Crystal, Symmetry, Theory, Remark, Volume [A^3/atom]
Hf2Ta6SiGe3, C2, SevenNet-0 (machine-learned potential), -, 17.5
W2MoCrN4, P-62m, r2SCAN meta-GGA, doubtful, 9.7